BaPtZn (P6₃/mmc) by r²SCAN -> electron occupation of the 5p subshell per barium atom 6.0, normalized first moment of the occupied Ba 5p projected density of states about E_F -13.88 eV, electron occupation of the 5d subshell per platinum atom 9.5, normalized first moment of the occupied Pt 5d projected density of states about E_F -3.00 eV, electron occupation of the 3d subshell per zinc atom 10, normalized first moment of the occupied Zn 3d projected density of states about E_F -7.53 eV
Y4PdSn8 (Pmm2) by r²SCAN -> electron occupation of the 5p subshell per tin atom 2.7, normalized first moment of the occupied Sn 5p projected density of states about E_F -2.73 eV
Tl4PbSe3 (I4/mcm) by r2SCAN+rVV10 -> electron occupation of the 6s subshell per thallium atom 1.7, band center ε_6s − E_VBM of occupied Tl states -5.21 eV, electron occupation of the 6p subshell per thallium atom 1.2, electron occupation of the 6s subshell per lead atom 1.9, band center ε_6s − E_VBM of occupied Pb states -7.99 eV, electron occupation of the 6p subshell per lead atom 1.6
K₃BN₂ (R3̄c) by r²SCAN -> electron occupation of the 3p subshell per potassium atom 6.0, band center ε_3p − E_VBM of occupied K states -13.96 eV, electron occupation of the 2p subshell per boron atom 1.6, band center ε_2p − E_VBM of occupied B states -2.43 eV, electron occupation of the 2p subshell per nitrogen atom 4.4, band center ε_2p − E_VBM of occupied N states -1.59 eV
C₁₄H₁₈Br₂HgN₂ (P1̄) by r2SCAN+rVV10 -> electron occupation of the 2p subshell per carbon atom 2.9, band center ε_2p − E_VBM of occupied C states -4.23 eV, electron occupation of the 4p subshell per bromine atom 5.6, band center ε_4p − E_VBM of occupied Br states -0.77 eV
ZrNiRhGa (I4̄m2) by r²SCAN -> electron occupation of the 4s subshell per gallium atom 1.2, normalized first moment of the occupied Ga 4s projected density of states about E_F -7.46 eV, electron occupation of the 4p subshell per gallium atom 2.4, normalized first moment of the occupied Ga 4p projected density of states about E_F -3.50 eV
Mg₃PdCu (Cmcm) by r²SCAN -> electron occupation of the 4d subshell per palladium atom 9.7, normalized first moment of the occupied Pd 4d projected density of states about E_F -3.30 eV, electron occupation of the 3d subshell per copper atom 9.9, normalized first moment of the occupied Cu 3d projected density of states about E_F -3.07 eV
Y₂Ag₃ZnAl₄ (P4̄m2) by r²SCAN -> electron occupation of the 3p subshell per aluminum atom 2.6, normalized first moment of the occupied Al 3p projected density of states about E_F -2.77 eV
YIrSn (Pnma) by r²SCAN -> electron occupation of the 5p subshell per tin atom 2.8, normalized first moment of the occupied Sn 5p projected density of states about E_F -3.37 eV
ThCr2Si2-type CeIr₂Si₂ by r²SCAN -> electron occupation of the 5d subshell per cerium atom 2.4, normalized first moment of the occupied Ce 5d projected density of states about E_F -3.27 eV, electron occupation of the 4f subshell per cerium atom 1.1, normalized first moment of the occupied Ce 4f projected density of states about E_F -0.66 eV, electron occupation of the 5d subshell per iridium atom 8.0, normalized first moment of the occupied Ir 5d projected density of states about E_F -3.86 eV
MnFe₃(PO₄)₄ (Pc) by r2SCAN+U -> electron occupation of the 2p subshell per oxygen atom 5.1, band center ε_2p − E_VBM of occupied O states -3.19 eV
EuFe₂B₆ (Immm) by r²SCAN -> electron occupation of the 5d subshell per europium atom 1.9, normalized first moment of the occupied Eu 5d projected density of states about E_F -4.69 eV, electron occupation of the 4f subshell per europium atom 6.7, normalized first moment of the occupied Eu 4f projected density of states about E_F -0.49 eV, electron occupation of the 3d subshell per iron atom 6.7, normalized first moment of the occupied Fe 3d projected density of states about E_F -2.97 eV
NbFePd₁₄ (P4/mmm) by r²SCAN -> electron occupation of the 4d subshell per niobium atom 3.8, normalized first moment of the occupied Nb 4d projected density of states about E_F -3.41 eV, electron occupation of the 3d subshell per iron atom 6.3, normalized first moment of the occupied Fe 3d projected density of states about E_F -4.09 eV, electron occupation of the 4d subshell per palladium atom 9.3, normalized first moment of the occupied Pd 4d projected density of states about E_F -2.75 eV
Mg(ClO₃)₂·6H₂O (P2₁/c) by r2SCAN+rVV10 -> electron occupation of the 1s subshell per hydrogen atom 0.4, band center ε_1s − E_VBM of occupied H states -6.75 eV, electron occupation of the 3p subshell per chlorine atom 2.4, band center ε_3p − E_VBM of occupied Cl states -6.63 eV, electron occupation of the 2p subshell per oxygen atom 4.9, band center ε_2p − E_VBM of occupied O states -3.09 eV
Th₂Fe₂In (Cmmm) by r²SCAN -> electron occupation of the 6d subshell per thorium atom 3.0, normalized first moment of the occupied Th 6d projected density of states about E_F -2.12 eV, electron occupation of the 5f subshell per thorium atom 0.5, normalized first moment of the occupied Th 5f projected density of states about E_F -1.37 eV, electron occupation of the 3d subshell per iron atom 6.7, normalized first moment of the occupied Fe 3d projected density of states about E_F -2.44 eV
Yb₂Ru₂O₇ (ytterbium ruthenate) (Fd3̄m) by r²SCAN -> electron occupation of the 5d subshell per ytterbium atom 1.0, normalized first moment of the occupied Yb 5d projected density of states about E_F -4.64 eV, electron occupation of the 4f subshell per ytterbium atom 13.1, normalized first moment of the occupied Yb 4f projected density of states about E_F -1.98 eV, electron occupation of the 4d subshell per ruthenium atom 5.8, normalized first moment of the occupied Ru 4d projected density of states about E_F -3.75 eV
CaPt5As2 (Immm) by r²SCAN -> electron occupation of the 5d subshell per platinum atom 9.0, normalized first moment of the occupied Pt 5d projected density of states about E_F -3.61 eV, electron occupation of the 4s subshell per arsenic atom 1.7, normalized first moment of the occupied As 4s projected density of states about E_F -12.60 eV, electron occupation of the 4p subshell per arsenic atom 3.6, normalized first moment of the occupied As 4p projected density of states about E_F -5.53 eV
SrHfN₂ (I4̄2d) by r²SCAN -> electron occupation of the 5d subshell per hafnium atom 2.2, band center ε_5d − E_VBM of occupied Hf states -2.06 eV, electron occupation of the 2p subshell per nitrogen atom 4.4, band center ε_2p − E_VBM of occupied N states -1.51 eV
Ba2Gd2O5 (P4mm) by r²SCAN -> electron occupation of the 2p subshell per oxygen atom 5.0, band center ε_2p − E_VBM of occupied O states -1.60 eV
C₉H₉NO₂ (P1̄) by r2SCAN+rVV10 -> electron occupation of the 2p subshell per nitrogen atom 3.6, band center ε_2p − E_VBM of occupied N states -4.99 eV
K₂SrCu(NO₂)₆ (potassium strontium hexanitrocuprate(II)) (Fmmm) by r2SCAN+U -> electron occupation of the 2p subshell per oxygen atom 4.4, band center ε_2p − E_VBM of occupied O states -4.59 eV
ScMg₂TiCu₄ (P4/mmm) by r²SCAN -> electron occupation of the 3d subshell per scandium atom 2.1, normalized first moment of the occupied Sc 3d projected density of states about E_F -1.81 eV, electron occupation of the 3d subshell per titanium atom 3.2, normalized first moment of the occupied Ti 3d projected density of states about E_F -1.61 eV, electron occupation of the 3d subshell per copper atom 9.7, normalized first moment of the occupied Cu 3d projected density of states about E_F -3.28 eV
Ba2NiTeO6 (R-3m) by r2SCAN+U -> electron occupation of the 5p subshell per barium atom 5.9, band center ε_5p − E_VBM of occupied Ba states -10.63 eV, electron occupation of the 3d subshell per nickel atom 8.2, band center ε_3d − E_VBM of occupied Ni states -2.69 eV, electron occupation of the 5s subshell per tellurium atom 0.7, band center ε_5s − E_VBM of occupied Te states -9.10 eV
YRuCu (Imma) by r²SCAN -> electron occupation of the 4d subshell per yttrium atom 2.2, normalized first moment of the occupied Y 4d projected density of states about E_F -2.50 eV, electron occupation of the 4d subshell per ruthenium atom 7.4, normalized first moment of the occupied Ru 4d projected density of states about E_F -2.44 eV, electron occupation of the 3d subshell per copper atom 9.7, normalized first moment of the occupied Cu 3d projected density of states about E_F -3.31 eV
Sr₂PdPt₄As₃ (P4̄m2) by r²SCAN -> electron occupation of the 4p subshell per arsenic atom 3.7, normalized first moment of the occupied As 4p projected density of states about E_F -4.37 eV
NaPH₂ (sodium dihydrogen phosphide) (C2/c) by r²SCAN -> electron occupation of the 3p subshell per phosphorus atom 4.0, band center ε_3p − E_VBM of occupied P states -2.54 eV, electron occupation of the 1s subshell per hydrogen atom 1.0, band center ε_1s − E_VBM of occupied H states -6.88 eV
Os₃H₂C₈O₈S₂ (C2/c) by r2SCAN+rVV10 -> electron occupation of the 5d subshell per osmium atom 6.7, band center ε_5d − E_VBM of occupied Os states -2.91 eV, electron occupation of the 1s subshell per hydrogen atom 1.1, band center ε_1s − E_VBM of occupied H states -3.55 eV, electron occupation of the 2p subshell per carbon atom 2.1, band center ε_2p − E_VBM of occupied C states -5.96 eV
CaSbAs (Cmcm) by r2SCAN+rVV10 -> electron occupation of the 4p subshell per arsenic atom 3.9, normalized first moment of the occupied As 4p projected density of states about E_F -3.13 eV
Rb₅CeO₄ (Cmmm) by r2SCAN+rVV10 -> electron occupation of the 2p subshell per oxygen atom 5.0, normalized first moment of the occupied O 2p projected density of states about E_F -2.71 eV
PrAgPb (P63mc) by r²SCAN -> electron occupation of the 6p subshell per lead atom 3.2, normalized first moment of the occupied Pb 6p projected density of states about E_F -2.19 eV
Ba₂Mg₄GaGe₃ (P4̄m2) by r²SCAN -> electron occupation of the 5p subshell per barium atom 6.0, normalized first moment of the occupied Ba 5p projected density of states about E_F -13.45 eV, electron occupation of the 4s subshell per gallium atom 1.6, normalized first moment of the occupied Ga 4s projected density of states about E_F -5.57 eV, electron occupation of the 4p subshell per gallium atom 2.8, normalized first moment of the occupied Ga 4p projected density of states about E_F -1.70 eV
C₂₀H₁₃N₃OS (P1̄) by r2SCAN+rVV10 -> electron occupation of the 2p subshell per nitrogen atom 3.6, band center ε_2p − E_VBM of occupied N states -4.22 eV, electron occupation of the 3p subshell per sulfur atom 3.1, band center ε_3p − E_VBM of occupied S states -4.81 eV